{"compound": "MeSH adsorbed on bare α-MoO3(010)", "system": "coverage 0.77 × 10¹⁴ cm⁻², molecular state", "method": "r2SCAN+rVV10", "remark": "the gap nearly closes, so it's sensitive to the cell and method", "min. nonbonded d(S···O), S in adsorbate, O in surface [Å]": 3.18, "largest change in d(S–C) from the free to the adsorbed molecule [Å]": -0.002, "largest change in d(C–H) from the free to the adsorbed molecule [Å]": 0.001, "largest change in d(S–H) from the free to the adsorbed molecule [Å]": 0.000}
{"compound": "Au cluster with 5 atoms on Mo(110)", "system": "putative global minimum, unreacted with the surface", "method": "RPBE", "remark": "the same calculation in r2SCAN+rVV10 missed its lab check; a larger cell may hold a lower, longer shape", "detachment energy of one atom to an isolated adatom [eV]": 0.05}
{"compound": "a shorted capacitor of tetragonal (P4mm) PbTiO3 (001) between TiN(001) electrodes", "system": "16 cation planes thick, ending in TiO2 below and PbO above, rock-salt TiN strained to fit the film, abrupt single-domain model, polarized away from the top interface", "method": "r2SCAN+rVV10", "remark": "the same calculation in HSE06 missed its lab check; the electrode is strained by up to 8.1%; sensitive to the k-mesh; carriers spilled into the film in r2SCAN+rVV10, so barriers and fields reflect a pinned band edge, not the interface", "E_C − E_F at the interface that the polarisation points away from [eV]": -0.11, "electron Schottky barrier height with polarization pointing toward the interface [eV]": -0.30, "hole barrier Φ_h at the interface with negative bound polarization charge [eV]": 2.10, "Φ_p (P pointing toward the interface) [eV]": 2.29}
{"compound": "gas-phase dissociative electron attachment e⁻ + acac → CH3CCHC(O)CH3 + O⁻", "system": "parent molecule: the neutral radical of the acetylacetonato ligand", "method": "PBE0-D3(BJ)//ωB97X-D3(BJ)", "remark": "not checked against measurements", "thermochemical threshold at 0 K [eV]": 4.06}
{"compound": "aqueous-phase rupture of the Si–O linkage by H₃PO₄ in tin silicate modeled as the cluster Si(OH)₃-OSn(OH)₃", "system": "3 additional explicit water molecules, 1 M etchant, associative mechanism", "method": "ωB97M-V/C-PCM//B3LYP-D4", "remark": "this method missed its lab check; in ωB97M-V/SMD it lies below a neighboring minimum, so is no barrier from that side; includes the metal's uptake of water; the metal may hold too few waters; forms with a further bridge, which can be much lower, were left out", "free energy of the third activated complex (H transfer) relative to the sum of the individual reactant free energies at 25 °C [kJ mol⁻¹]": 7.6, "ΔG‡ of TS4 (H transfer) measured from the separated reactants at 25 °C [kJ mol⁻¹]": 4.4, "ΔG(TS5, Si-O breaking) at 25 °C relative to separated reactants [kJ mol⁻¹]": -1.9}
{"compound": "the reaction CH3C(CH2)CH3* → CH3C(CH2)CH2* + H* on Mo/N-terminated β-Mo2N(001)", "method": "rev-vdW-DF2", "carbon-hydrogen distance in the activated complex (bond being broken) [Å]": 1.56, "ν_imag of the transition state (magnitude, slab frozen) [cm^-1]": 871, "net atomic Bader charges summed over the adsorbate in the transition state [e]": -0.65, "ZPE(TS) − ZPE(reactant state) [eV]": -0.13}
{"compound": "amorphous In-Ga-Zn-O (In:Ga:Zn = 1:3:2)", "system": "In atom (bonded to 5 O; to 4 O without the defect; 2.66 Å from the defect) at interstitial H (charge -1; as a hydroxyl; nearest metals Zn at 2.6 Å, In at 2.6 Å, In at 2.7 Å, Ga at 3.0 Å and Ga at 3.1 Å)", "method": "HSE06 on r2SCAN geometries", "remark": "such values missed their lab check, which had only other elements; a learned potential made the glass; metals trap two of the electrons, and in HSE06 such forms are almost never as stable as charge +1", "¹¹⁵In quadrupole coupling C_Q (eQV_zz/h) [MHz]": -315}
{"compound": "AlN (wurtzite), Mg content 25% and Ta content 12.5% of cation sites", "system": "(0001) film, ε_xx = ε_yy = +1%, single SQS cell (Al₃₀Mg₁₂Ta₆N₄₈), single ferroelectric domain", "method": "PBEsol", "remark": "the same calculation in r2SCAN+rVV10 missed its lab check", "effective piezoelectric coefficient d33,f of a clamped film along the film normal [pm/V]": 14.05}
{"compound": "bare Cu(111) surface", "system": "reaction H2 → H* + H* (dissociative adsorption), 0.88 nm² surface cell", "method": "rev-vdW-DF2//r2SCAN+rVV10", "remark": "r2SCAN+rVV10 missed its lab check on barriers", "activation energy with respect to the adsorbed reactant [eV]": 0.56, "transition-state energy relative to the separated reactants [eV]": 0.53, "activation energy of the reverse reaction [eV]": 0.58, "ΔE‡_overall, largest rise from any state to a subsequent one [eV]": 0.56}
{"compound": "gas-phase reaction MoO2Br2 + Si(OH)(CH3)(OSiH3)2 → MoO(OSi(CH3)(OSiH3)2)(OH)Br2", "system": "second reactant: a molecular model of a silanol beside a methyl; surface modeled: a low-k organosilicate", "method": "r2SCAN-D4//ωB97X-D3(BJ)", "remark": "not checked against measurements", "activation enthalpy at 298 K relative to the separated reactants on the singlet surface [kJ mol⁻¹]": 45.9}
{"compound": "Zn substituting for Al at the Σ5 (310)[001] symmetric tilt grain boundary in CsCl-type RuAl", "system": "3.55 solute atoms per nm²", "method": "PBEsol + Landauer transport", "remark": "the same calculation in r2SCAN missed its lab check on pure metals' clean boundaries; may not be converged", "impurity-induced excess boundary resistance (resistance × area) [fΩ m²]": 0.1, "area-specific resistance [fΩ m²]": 2.34, "1 − T̄ (T̄ = mean electron transmission probability) [%]": 75.5, "Landauer–Büttiker conductance per unit area [×10¹⁵ S/m²]": 0.3221}
{"compound": "amorphous InGaZnO4", "system": "metal atom (of those within 4 Å) whose 1s level changes most at an O vacancy (charge +2)", "method": "r2SCAN ΔSCF", "remark": "not checked against measurements; a learned potential made the glass; some sites include a lasting rearrangement of the glass", "dispersion (1 s.d.) of gallium 2p core-level shifts among the 11 such sites occupied by gallium [eV]": 0.39, "dispersion (1 s.d.) of indium 3d core-level shifts among the 21 such sites occupied by indium [eV]": 0.24, "dispersion (1 s.d.) of zinc 2p core-level shifts among the 32 such sites occupied by zinc [eV]": 0.45}
{"compound": "amorphous SiO₂ with 4.1 OH/nm²", "system": "bis(cyclopentadienyl)dimethylhafnium adsorbed on a full inhibitor layer of (dimethylamino)trimethylsilane (bound by SiMe3(NMe2) + H* → SiC3H9* + C2H7N; 2.8 per nm²), 1.45 nm² supercell", "method": "rev-vdW-DF2//r2SCAN+rVV10", "remark": "not checked against measurements; one patch of a glass that a learned potential made; the slab has a lower form", "E_ads of the molecule (negative = bound) [eV]": -0.50}
{"compound": "bare Ru(0001) surface", "system": "reaction CH3O3S* → CH3O2S* + O* at a full inhibitor layer of methanesulfonic acid (bound by MeSO3H → CH3SO3* + ½ H2; 5.7 per nm²), 1.57 nm² supercell", "method": "transition-state theory on optB88-vdW//r2SCAN+rVV10", "remark": "r2SCAN+rVV10 missed its lab check on layers' densities and losses; faster ways of decomposing weren't searched; the product can fall back, so it assumes a further step that takes 1 s; the products may lie far above their lowest places; with estimated vibrations", "log₁₀ of the net reaction rate per surface site (s⁻¹) at 150 °C, side reactions ignored": -13.3, "log₁₀ of the net reaction rate per surface site (s⁻¹) at 250 °C, side reactions ignored": -10.8, "log₁₀ of the net reaction rate per surface site (s⁻¹) at 350 °C, side reactions ignored": -9.0, "log₁₀ of the net reaction rate per surface site (s⁻¹) at 450 °C, side reactions ignored": -7.8}
{"compound": "Ge(100)-(2×1):H, one H per surface dimer atom", "system": "reaction Ge-H* + InMe3 → Ge-InMe2* + CH4 (ligand exchange on a hydrogen-ended surface), 1.28 nm² surface cell", "method": "transition-state theory on ωB97M-V//r2SCAN+rVV10 with a CCSD(T) cluster correction", "remark": "not checked against measurements", "base-10 logarithm of the per-site rate (s⁻¹, per free site) of barrier crossing from the gas at 1 Torr and 100 °C": -7.1, "base-10 logarithm of the per-site rate (s⁻¹, per free site) of barrier crossing from the gas at 1 Torr and 200 °C": -5.6, "base-10 logarithm of the per-site rate (s⁻¹, per free site) of barrier crossing from the gas at 1 Torr and 300 °C": -4.6, "base-10 logarithm of the per-site rate (s⁻¹, per free site) of barrier crossing from the gas at 1 Torr and 400 °C": -3.8, "base-10 logarithm of the rate constant (s⁻¹) at 100 °C, with the adsorbed state as the initial state": -2.3, "base-10 logarithm of the rate constant (s⁻¹) at 200 °C, with the adsorbed state as the initial state": 0.8}
{"compound": "petříčekite (copper diselenide)", "system": "after r2SCAN structural relaxation, unit cell with c < a < b", "method": "HSE06", "ρλ along the a axis at constant λ [×10⁻¹⁶ Ω m²]": 11.1, "resistivity–mean free path product for transport along b, constant-λ approximation [×10⁻¹⁶ Ω m²]": 16.3, "c-axis ρ₀λ figure of merit in the constant-mean-free-path approximation [×10⁻¹⁶ Ω m²]": 14.3, "resistivity-mean free path product ρλ in the constant-λ approximation (from the orientationally averaged conductivity) [×10⁻¹⁶ Ω m²]": 13.6}